DFT (r2SCAN) predicts that Mn substituting for Li in β-LiGaO2 (site fraction 1/8) has a lattice constant a of 5.465 Å, a lattice constant b of 6.423 Å, a lattice constant c of 5.077 Å, a mean distance from the doped site to its 4 nearest neighbours of 2.056 Å and a change in volume per atom of 3.462 %.